DFT results

At the DD-r²SCANH level, scheelite WCaO₄ shows a theoretical largest eigenvalue gap in the neighborhood of the Fermi level of 7.175 eV and a theoretical E_LUMO − E_HOMO of 7.175 eV.

At the r²SCAN50 level, monoclinic Ti₃SiO₈ [Pm, #6] shows a theoretical largest eigenvalue gap in the neighborhood of the Fermi level of 7.853 eV and a theoretical E_LUMO − E_HOMO of 7.853 eV.

At the hybrid DFT (HSE06) level, a F-on-O substitution (site 4 of 6) in monoclinic NbAlO₄ [P2, #3] (1 in 24) shows a theoretical largest eigenvalue gap in the neighborhood of the Fermi level of 2.538 eV, a theoretical E_LUMO − E_HOMO of 2.141 eV and a total spin moment per cell of 1 Bohr magnetons.

At the hybrid DFT (HSE06) level, tetragonal Mo₂TlPrO₈ [P4/nnc, #126] (remark: doubtful) shows a theoretical largest eigenvalue gap in the neighborhood of the Fermi level of 3.395 eV and a theoretical E_LUMO − E_HOMO of 3.395 eV.